First-principles data

Calculations on the CoAuPb4(100) surface (I422) (6.9 Å film) with PBEsol yield a work function of 3.65 eV.

With r2SCAN, we obtain for the MnCoSi(010) surface (Pnma) (3.5 Å film) a work function of 4.51 eV.